Mg5Zn3 (P63/mcm)
functional: DFT (r2SCAN)
real part of the dielectric function at 633 nm: -34
imaginary part of the dielectric constant at a wavelength of 633 nm: 17